When a (001) film of GdN (about 12 Å thick) is calculated with DFT (LDA), the lattice constant a is 3.456 Å, the mean distance to the nearest neighbour is 2.353 Å and the height between the outermost atoms is 9.673 Å.